First-principles data

Na₄HgP₂ (R3̄m), uniaxial strain ∥ [0001]: -0.75% by LDA → CBM effective mass 0.21 m_e
bismuth(III) telluride (Bi₂Te₃) (C2) by r2SCAN+rVV10 → CBM effective mass 0.12 m_e; vs experimental value: Bi2Te3 (tetradymite, R-3m): electron mass = 0.58 m_e (density-of-states)
CaBF5 (Pmn21) by PBEsol → CBM effective mass 0.71 m_e
BaCaNH (P6₃mc), under uniaxial strain of +2.4% in the [0001] direction, other dimensions fixed by TM → CBM effective mass 2.80 m_e
orthorhombic perovskite bismuth indate (Pna2₁) by PBEsol → CBM effective mass 0.91 m_e
BaSr₃O₃ (Imm2), under biaxial strain of +0.5% in the (001) plane by PBEsol (remark: doubtful: the gap is so narrow that the bands may be inverted) → CBM effective mass 0.24 m_e
Bi₂GeN₂O₂ (P3̄m1) by r2SCAN → CBM effective mass 0.43 m_e
Mg₆GeO₈ (Fm3̄m), under biaxial strain of +0.8% in the (001) plane by PBEsol → CBM effective mass 0.35 m_e
W₄Se₅Te₃ (Cm), uniaxial strain ∥ [010]: +2.4% by LDA → CBM effective mass 0.53 m_e
SbInF₆ (R3̄), under biaxial strain of -0.75% in the (0001) plane by HSE06 (remark: doubtful: it relaxed to a cell whose proportions differ from the given one's by over 8%) → CBM effective mass 0.53 m_e
CaLa₂GeO₆ (R3̄) by PBEsol → CBM effective mass 1.50 m_e
yttrium oxytelluride (Y₂O₂Te) (I4/mmm) by r2SCAN → CBM effective mass 1.72 m_e
Na₂ScPSe₂S₂ (P2/m) by HSE06 → CBM effective mass 0.26 m_e
K₂ScInO₄ (P6̄m2), ε_biax = +2% in the (0001) plane, all other strains zero by HSE06 (remark: doubtful: the k-points may have missed a band edge, or a crossing of bands) → CBM effective mass 0.50 m_e
TlHCl2 (P21/m) by r2SCAN+rVV10 (remark: doubtful: it relaxed to a cell whose proportions differ from the given one's by over 8%) → CBM effective mass 0.53 m_e
C5H4N2O2 (P21/m) by rVV10 (remark: doubtful) → CBM effective mass 2.95 m_e
Ce2HfO6 (P-3m1) by LAK (remark: doubtful) → CBM effective mass 4.79 m_e
Ca₃SeO₆ (R3̄) by LAK → CBM effective mass 0.64 m_e
FrAgSnCl₂F₄ (C2), under biaxial strain of +0.8% in the (001) plane by r2SCAN → CBM effective mass 0.61 m_e
calcium squarate (CaC₄O₄) (I4₁/amd), uniaxial strain ∥ [100]: -0.8% by PBEsol → CBM effective mass 2.13 m_e
C10H10O4Te2 (P-1) by MVS → CBM effective mass 1.25 m_e
Mg₃MoN₄ (Pmn2₁), under biaxial strain of +1.5% in the (010) plane by MS-B86bl → CBM effective mass 2.32 m_e
Cd₄SSe₂Te (I4̄2m) by r2SCAN → CBM effective mass 0.10 m_e
Si₂C₃ (C2/m), under uniaxial strain of +2% in the [100] direction, other dimensions fixed by r2SCAN → CBM effective mass 0.57 m_e
Cd2TaN3 (C2/m) by r2SCAN (remark: doubtful) → CBM effective mass 0.84 m_e
CsSiN (P4/nmm) by r2SCAN+SOC (remark: doubtful: the cells may differ in a second way, such as a distortion that only some of them made, so their differences needn't come from the stated change) → CBM effective mass 4.60 m_e
Hf₃TiO₈ (P4̄m2) by SCAN → CBM effective mass 1.40 m_e
Zn2Cd2SSeTe2 (Amm2) by PBEsol → CBM effective mass 0.07 m_e
IAtCl₂ (P1̄) by r2SCAN+D3(BJ) → CBM effective mass 0.85 m_e
PbGeAl₂F₁₀ (C2) by PBEsol → CBM effective mass 1.65 m_e
BaSrZr₂O₆ (Imm2), uniaxial strain ∥ [100]: +1% by r2SCAN → CBM effective mass 0.68 m_e
As₂S₂Se (R3m), ε_biax = +1% in the (0001) plane, all other strains zero by LAK → CBM effective mass 0.19 m_e